one oxygen atom introduced into the amorphous W36Si14N50 structure, mean over cells, most stable site half filled in equilibrium with ideal triplet O2 gas by r2SCAN meta-GGA (remark: not checked against measurements; a learned potential made the glass) -> log₁₀ P (gas pressure P in bar) at 25 °C -132.5, log₁₀ P (gas pressure P in bar) at 100 °C -103.9, log₁₀ P (gas pressure P in bar) at 400 °C -53.4
an extra F atom in amorphous Ru50Ta50, mean over cells, most stable site half filled in equilibrium with ideal F2 gas by RPBE on rescaled r2SCAN geometries (remark: not checked against measurements; a learned potential made the glass) -> log₁₀ P (gas pressure P in bar) at 25 °C -42.2, log₁₀ P (gas pressure P in bar) at 100 °C -32.0, log₁₀ P (gas pressure P in bar) at 400 °C -14.0
one chlorine atom introduced into the amorphous Ta4N5 structure, average over structural realizations, fractional occupancy 0.5 at the lowest-energy site, at equilibrium in an ideal Cl2 atmosphere by RPBE on rescaled r2SCAN geometries (remark: not checked against measurements; a most stable site has a host atom moved to another place, and a lower one may have been missed; the glass itself settled at a site, which makes this unsure; a learned potential made the glass) -> log₁₀ P (gas pressure P in bar) at 25 °C 10.1, log₁₀ P (gas pressure P in bar) at 100 °C 10.0, log₁₀ P (gas pressure P in bar) at 400 °C 9.7
an extra N atom in amorphous TaN, mean over cells, most stable site half filled in equilibrium with ideal N2 gas by PBEsol on rescaled r2SCAN geometries (remark: not checked against measurements; the glass itself settled at a site, which makes this unsure; a most stable site has a host atom moved to another place, and a lower one may have been missed; a learned potential made the glass) -> log₁₀ P (gas pressure P in bar) at 25 °C -56.3, log₁₀ P (gas pressure P in bar) at 100 °C -43.1, log₁₀ P (gas pressure P in bar) at 400 °C -19.8